{"formula": "L10 PtCo", "sg": "P4/mmm", "case": "Al dopant on a Co site, 1 in 16", "xc": "PBEsol", "density of states within about 0.4 eV of the Fermi energy [states/eV per atom]": 1.124, "DOS spin polarization near EF [%]": -55.63, "total magnetization of the cell [μ_B]": 33.13, "maximum spin magnetic moment on a single atom [μ_B]": 1.903}
{"formula": "InCu3Ag2", "sg": "P3m1", "xc": "HSE06", "density of states within about 0.4 eV of the Fermi energy [states/eV per atom]": 0.261}
{"formula": "ZnIr7", "sg": "Fm-3m", "case": "neutral Zn antisite on the Ir site (next to 12 Ir), 32-atom cell", "xc": "r2SCAN", "density of states within about 0.4 eV of the Fermi energy [states/eV per atom]": 0.743}
{"formula": "Al3AgTa2", "sg": "P63/mmc", "case": "neutral Al antisite on the Ag site, 36-atom cell", "xc": "r2SCAN", "density of states within about 0.4 eV of the Fermi energy [states/eV per atom]": 0.272}
{"formula": "Cu3Pt5", "sg": "P1", "xc": "r2SCAN", "density of states within about 0.4 eV of the Fermi energy [states/eV per atom]": 0.816}
{"formula": "RuCs2Cl5Br", "sg": "I4mm", "case": "neutral Br monovacancy, 36-atom cell", "xc": "PBEsol", "density of states within about 0.4 eV of the Fermi energy [states/eV per atom]": 0.490, "DOS spin polarization near EF [%]": -85.92, "total magnetization of the cell [μ_B]": 7, "maximum spin magnetic moment on a single atom [μ_B]": 1.089}
{"formula": "NiRhAl4", "sg": "P4/mmm", "xc": "mBEEF", "density of states within about 0.4 eV of the Fermi energy [states/eV per atom]": 0.437, "ΔE_mix vs. Fm-3m RhAl2 and Fm-3m NiAl2 [meV atom⁻¹]": 5.372}
{"formula": "Mo7W5", "sg": "P2/m", "case": "neutral W monovacancy (site 4 of 4), 24-atom cell", "xc": "LDA", "density of states within about 0.4 eV of the Fermi energy [states/eV per atom]": 0.598}
{"formula": "Sc2Co3Ga", "sg": "P63/mmc", "xc": "LDA", "density of states within about 0.4 eV of the Fermi energy [states/eV per atom]": 1.181, "DOS spin polarization near EF [%]": -38.29, "maximum spin magnetic moment on a single atom [μ_B]": 0.782}
{"formula": "ordered PtSe1.6Te0.4", "sg": "P3m1", "case": "neutral Se monovacancy (site 8 of 8), 45-atom cell", "xc": "rVV10", "density of states within about 0.4 eV of the Fermi energy [states/eV per atom]": 0.360}
{"formula": "Ir12VSc3", "sg": "Im-3m", "xc": "PBEsol", "density of states within about 0.4 eV of the Fermi energy [states/eV per atom]": 0.871, "ΔE_mix vs. Pm-3m VIr3 and Pm-3m ScIr3 [meV atom⁻¹]": -8.138}
{"formula": "NiRhIrHf", "sg": "Pmmm", "case": "neutral Rh antisite on the Ni site, 32-atom cell", "xc": "HSE06", "density of states within about 0.4 eV of the Fermi energy [states/eV per atom]": 0.536}
{"formula": "Pd3Se4", "sg": "R-3m", "case": "neutral Se monovacancy (site 2 of 2), 28-atom cell", "xc": "rMS-RPBEl", "density of states within about 0.4 eV of the Fermi energy [states/eV per atom]": 0.351}
{"formula": "Ga2Ag3Sr", "sg": "P6/mmm", "case": "Sn dopant on a Ga site, 1 in 12", "xc": "HISS", "density of states within about 0.4 eV of the Fermi energy [states/eV per atom]": 0.374}
{"formula": "θ-TaN", "case": "Re dopant on a Ta site, 1 in 18", "xc": "r2SCAN", "density of states within about 0.4 eV of the Fermi energy [states/eV per atom]": 0.139}
{"formula": "delta-AuSn", "sg": "P63/mmc", "xc": "r2SCAN", "density of states within about 0.4 eV of the Fermi energy [states/eV per atom]": 0.326}
{"formula": "Fe5Ni6Ge", "sg": "Immm", "xc": "r2SCAN", "density of states within about 0.4 eV of the Fermi energy [states/eV per atom]": 0.594, "DOS spin polarization near EF [%]": -46.75, "maximum spin magnetic moment on a single atom [μ_B]": 3.033}
{"formula": "Sn2VTiS8", "sg": "C2/m", "case": "neutral Ti interstitial, 24-atom cell", "xc": "PBEsol", "density of states within about 0.4 eV of the Fermi energy [states/eV per atom]": 0.473, "DOS spin polarization near EF [%]": 24.19, "total magnetization of the cell [μ_B]": 3.486, "maximum spin magnetic moment on a single atom [μ_B]": 1.374}
{"formula": "B2 RuTi", "sg": "Pm-3m", "case": "Mn dopant on a Ti site, 12.5% Mn", "xc": "r2SCAN", "density of states within about 0.4 eV of the Fermi energy [states/eV per atom]": 0.426, "DOS spin polarization near EF [%]": 38.24, "total magnetization of the cell [μ_B]": 4.159, "maximum spin magnetic moment on a single atom [μ_B]": 3.901}
{"formula": "Ba3CaLa2N4", "sg": "Pm", "xc": "r²SCAN+D3(BJ)", "density of states within about 0.4 eV of the Fermi energy [states/eV per atom]": 0.285, "ΔE_mix vs. R-3m Ca2LaN2 and R-3m Ba2LaN2 [meV atom⁻¹]": 8.423}
{"formula": "D022 VPd3", "sg": "I4/mmm", "case": "Ti substituting for V, 1 in 8", "xc": "r²SCAN+D3(BJ)-ATM", "density of states within about 0.4 eV of the Fermi energy [states/eV per atom]": 0.827, "DOS spin polarization near EF [%]": 32.30, "maximum spin magnetic moment on a single atom [μ_B]": 1.507}
{"formula": "AlZn2Au4Mg", "sg": "R-3m", "case": "Pb dopant on an Al site, 1 in 4", "xc": "PBEsol", "density of states within about 0.4 eV of the Fermi energy [states/eV per atom]": 0.263}
{"formula": "La6Ge3I5", "sg": "P-1", "case": "Se dopant on an I site (site 2 of 3), 1 in 10", "xc": "HISS", "density of states within about 0.4 eV of the Fermi energy [states/eV per atom]": 0.151}
{"formula": "AlCuCoTi", "sg": "F-43m", "xc": "HSE06", "density of states within about 0.4 eV of the Fermi energy [states/eV per atom]": 0.603}